Task: estimate the HSE06 with r2SCAN's spin-orbit shift result for 1L-PtSeTe/1L-PtSeS.
Answer: calculated lower sheet's gap 2.111 eV and calculated upper sheet's gap 1.131 eV

Task: estimate the r²SCAN result for largely disordered Ba on amorphous HfSiO4 with 7 O/nm² between them (remark: a learned potential made the glass; this method failed its lab check).
Answer: effective work function 3.467 eV